First-principles data

According to HSE06, Hf2GeSiO8 (C2/m, no. 12) has a computed band gap of 6.74 eV. At the r2SCAN level, KLaTeO5 (Pnma) shows a computed band gap of 2.51 eV.